Computed values

Sr3Zn2In (Cmmm) / r2SCAN meta-GGA / shortest Sr–Zn distance 3.36 Å / shortest Sr–In distance 3.42 Å
Ag3Au3Zn2 (Cmcm) / r2SCAN meta-GGA / shortest Au–Zn distance 2.59 Å / shortest Ag–Au distance 2.75 Å / shortest Ag–Zn distance 2.81 Å
Cr2Li3PaSe6 (C2/m) / r2SCAN meta-GGA / shortest Cr–Se distance 2.66 Å / shortest Li–Se distance 2.68 Å / shortest Pa–Se distance 2.79 Å
CoNiZnSn (F-43m) / r2SCAN meta-GGA / shortest Co–Sn distance 2.60 Å / shortest Co–Zn distance 2.60 Å / shortest Ni–Zn distance 2.60 Å
GeIrMn (P-62m) / r2SCAN meta-GGA / shortest Ir–Ge distance 2.55 Å / shortest Mn–Ir distance 2.68 Å
Sc3Zr5 (Cmmm) / r2SCAN meta-GGA / shortest Sc–Zr distance 3.17 Å / Zr–Zr nearest-neighbor distance 3.18 Å / Sc–Sc nearest-neighbor distance 3.20 Å
InLaSr2Te4 (P2/m) / r2SCAN+rVV10 / shortest La–Te distance 3.21 Å / shortest In–Te distance 3.30 Å / shortest Sr–Te distance 3.30 Å
C16H24CoN6O12 (P-1) / r2SCAN+rVV10 / shortest H–O distance 0.98 Å / shortest N–H distance 1.03 Å / shortest H–C distance 1.08 Å / shortest C–O distance 1.24 Å / shortest N–C distance 1.32 Å / shortest Co–O distance 2.06 Å
IInSe (P3m1) / r2SCAN+rVV10 / shortest In–Se distance 2.67 Å / shortest In–I distance 3.09 Å
Al2B2Co3 (Cmmm) / r2SCAN meta-GGA / B–B nearest-neighbor distance 1.76 Å / shortest Co–B distance 2.12 Å / shortest Al–B distance 2.29 Å / shortest Co–Al distance 2.44 Å
Mg4MnSe5 (C2/m) / r2SCAN meta-GGA / shortest Mg–Se distance 2.73 Å / shortest Mn–Se distance 2.73 Å
BrF5O3Te (P2_1/c) / r2SCAN+rVV10 / shortest Br–O distance 1.60 Å / shortest Te–F distance 1.84 Å / shortest Te–O distance 1.89 Å